First-principles data

copper(II) oxide (CuO) (No. 131) was studied in RPBE, where its electronic density of states near the Fermi level (within about 0.2 eV) equals 0.572 states/eV per atom and its mean Fermi velocity ⟨vF⟩ equals 2.893 10⁵ m/s.